r²SCAN+rVV10 predicts that C7H8MnO7 [P3221, #154] has an elastic constant (C11) of 59.1 GPa, an elastic constant (C12) of 31.0 GPa, an elastic constant (C13) of 18.1 GPa, an elastic constant (C33) of 41.7 GPa, an elastic constant (C44) of 6.5 GPa and an elastic constant (C14) of 0.3 GPa.